First-principles data

Calculations on Ba3OsON4 (space group P63mc) with DFT-r2SCAN yield a proportion of oxygen p states at the valence band edge of 5 %.
With DFT-r2SCAN, we obtain for delafossite AgScO2 a proportion of oxygen p states at the valence band edge of 32 % and an Ag d-orbital contribution to the top of the valence band of 52 %.
Calculations on hollandite-type manganese(IV) oxide with DFT-r2SCAN yield a proportion of oxygen p states at the valence band edge of 65 %.
With DFT-r2SCAN, we obtain for orthorhombic Cs2NiO3 (space group Cmcm) a proportion of oxygen p states at the valence band edge of 58 %.